Q: What does rev-vdW-DF2 give for the decomposition step of surface-bound cyclic CCH2CH2CH(O)CHCH2CH2CH to cyclic CCH(O)CH2CH2CCHCH2CH2 plus adsorbed H on Ru(0001)?
A: The TS C···H distance (bond cleavage) is 1.63 angstrom, the abs(ν_imag) at the TS, rigid slab is 764 cm⁻¹, the net Bader charge of the adsorbate at the transition state is -1.11 e and the ZPE correction to the forward barrier is -0.13 eV.

Q: What does rev-vdW-DF2 give for the decomposition step of surface-bound cyclic CH2CH2CH2CHCH to cyclic CH2CH2CHCHCH plus adsorbed H on Rh(111)?
A: The TS C···H distance (bond cleavage) is 1.42 angstrom, the abs(ν_imag) at the TS, rigid slab is 693 cm⁻¹, the net Bader charge of the adsorbate at the transition state is -0.03 e and the ZPE correction to the forward barrier is -0.17 eV.

Task: estimate the rev-vdW-DF2 result for the reaction CH3CH2CH3* → CH3CH2CH2* + H* on Si-terminated HfSi(210) (axes b < c < a).
Answer: TS C···H distance (bond cleavage) 1.66 angstrom, abs(ν_imag) at the TS, rigid slab 968 cm⁻¹, net Bader charge of the adsorbate at the transition state -0.55 e and ZPE correction to the forward barrier -0.17 eV

Q: What does rev-vdW-DF2 give for the H-transfer step from adsorbed CH3C(CH)(CH3)NH2 to the Ir(111) surface, CH3C(CH)(CH3)NH2* → CH3C(C)(CH3)NH2* + H*?
A: The TS C···H distance (bond cleavage) is 1.50 angstrom, the abs(ν_imag) at the TS, rigid slab is 743 cm⁻¹, the net Bader charge of the adsorbate at the transition state is -0.10 e and the ZPE correction to the forward barrier is -0.16 eV.

Task: estimate the rev-vdW-DF2 result for the reaction TiCp2* → Ti(cyclo[CCHCHCHCH])(Cp)* + H* on N/Ti-terminated TiN(100).
Answer: TS C···H distance (bond cleavage) 1.51 angstrom, abs(ν_imag) at the TS, rigid slab 1220 cm⁻¹, net Bader charge of the adsorbate at the transition state 0.12 e and ZPE correction to the forward barrier -0.12 eV

Q: What does rev-vdW-DF2 give for the H-transfer step from adsorbed CH3N(C)CH2CNCH3 to the Ni(111) surface, CH3N(C)CH2CNCH3* → CH3N(C)CH2CNCH2* + H*?
A: The TS C···H distance (bond cleavage) is 1.56 angstrom, the abs(ν_imag) at the TS, rigid slab is 1001 cm⁻¹, the net Bader charge of the adsorbate at the transition state is -0.78 e and the ZPE correction to the forward barrier is -0.19 eV.

Task: estimate the rev-vdW-DF2 result for the CH3N(CH3)CHO* + O* → CH3N(CH3)CO* + OH* step on the (111) surface of Cu.
Answer: TS C···H distance (bond cleavage) 1.40 angstrom, H–O distance in the transition state, forming bond 1.24 angstrom, abs(ν_imag) at the TS, rigid slab 1300 cm⁻¹, net Bader charge of the adsorbate at the transition state -1.01 e and ZPE correction to the forward barrier -0.17 eV

Q: What does rev-vdW-DF2 give for the bond-breaking step that turns adsorbed CH3CCH into adsorbed CH3CC plus hydrogen adatom on Al/Ni-terminated NiAl(110)?
A: The TS C···H distance (bond cleavage) is 1.58 angstrom, the abs(ν_imag) at the TS, rigid slab is 825 cm⁻¹, the net Bader charge of the adsorbate at the transition state is -1.02 e and the ZPE correction to the forward barrier is -0.17 eV.

Task: estimate the rev-vdW-DF2 result for the bond-breaking step that turns adsorbed CH3CH(CH3)NCH2 into adsorbed CH3CH(CH3)NCH plus hydrogen adatom on Al/Co-terminated CoAl(110).
Answer: TS C···H distance (bond cleavage) 1.50 angstrom, abs(ν_imag) at the TS, rigid slab 630 cm⁻¹ and net Bader charge of the adsorbate at the transition state -0.99 e

Task: estimate the rev-vdW-DF2 result for the CH3NC* + O* → CH2NC* + OH* step on the (110) surface of Mo.
Answer: TS C···H distance (bond cleavage) 1.59 angstrom, H–O distance in the transition state, forming bond 1.11 angstrom, abs(ν_imag) at the TS, rigid slab 794 cm⁻¹, net Bader charge of the adsorbate at the transition state -1.74 e and ZPE correction to the forward barrier -0.13 eV

Task: estimate the rev-vdW-DF2 result for the reaction Co(CH2CHCH2)(CO)3* + O* → Co(CH2CHCH)(CO)3* + OH* on Co(0001).
Answer: TS C···H distance (bond cleavage) 1.47 angstrom, H–O distance in the transition state, forming bond 1.25 angstrom, abs(ν_imag) at the TS, rigid slab 1501 cm⁻¹, net Bader charge of the adsorbate at the transition state -1.95 e and ZPE correction to the forward barrier -0.14 eV

Task: estimate the rev-vdW-DF2 result for the reaction cod* → cyclo[CCH2CH2CHCHCH2CH2CH]* + H* on Al-terminated θ-CuAl2(001) (cod: 1,5-cyclooctadiene).
Answer: TS C···H distance (bond cleavage) 1.56 angstrom, abs(ν_imag) at the TS, rigid slab 1215 cm⁻¹, net Bader charge of the adsorbate at the transition state -2.31 e and ZPE correction to the forward barrier -0.19 eV

Task: estimate the rev-vdW-DF2 result for the bond-breaking step that turns adsorbed CH3CH2CH2C into adsorbed CH3CH2CHC plus hydrogen adatom on Al/Ir-terminated IrAl(110).
Answer: TS C···H distance (bond cleavage) 1.47 angstrom, abs(ν_imag) at the TS, rigid slab 536 cm⁻¹, net Bader charge of the adsorbate at the transition state -0.82 e and ZPE correction to the forward barrier -0.13 eV

Task: estimate the rev-vdW-DF2 result for the reaction Rh(CH3CH(CH2)CH3)(PF3)2* → Rh(CH3C(CH2)CH3)(PF3)2* + H* on Al/Rh-terminated RhAl(110) (remark: further bonds break past the saddle).
Answer: TS C···H distance (bond cleavage) 1.60 angstrom, abs(ν_imag) at the TS, rigid slab 620 cm⁻¹, net Bader charge of the adsorbate at the transition state -0.97 e and ZPE correction to the forward barrier -0.17 eV

Q: What does rev-vdW-DF2 give for CH3CC(ad) → CH2CC(ad) + H(ad) on β-Mo2N(001) (Mo/N-terminated)?
A: The TS C···H distance (bond cleavage) is 1.61 angstrom, the abs(ν_imag) at the TS, rigid slab is 827 cm⁻¹, the net Bader charge of the adsorbate at the transition state is -1.35 e and the ZPE correction to the forward barrier is -0.11 eV.

Q: What does rev-vdW-DF2 give for CH2C* -> CHC* + H* on δ-Ni2Si(100) with Ni termination, in the b < a < c setting?
A: The TS C···H distance (bond cleavage) is 1.68 angstrom, the abs(ν_imag) at the TS, rigid slab is 653 cm⁻¹, the net Bader charge of the adsorbate at the transition state is -0.51 e and the ZPE correction to the forward barrier is -0.16 eV.